Calculated properties

crystal & case & functional & remark & calculated mean Sn p-like gap-state energy above the VB edge [eV] & calculated lowest energy of the Sn-derived p level in the gap, relative to the valence band maximum [eV] & calculated top of the Sn p level in the gap, above the valence band edge [eV] & fractional occupation of the Sn p impurity level within the gap [%] & Sn site projection of the Sn p impurity level in the gap [%] \\
\hline
InP:Sn (F-43m, [Sn] = 1.2×10²¹ cm⁻³, 6.25% of the P sublattice) & neutral dopants in a periodic supercell, lattice constants fixed at the undoped r2SCAN+rVV10 values, without SOC & LAK on r2SCAN geometries & not checked against measurements; its carriers are neither clearly free nor bound; the valence band edge is ill-defined & 0.01 & -0.21 & 0.27 & 98 & 30 \\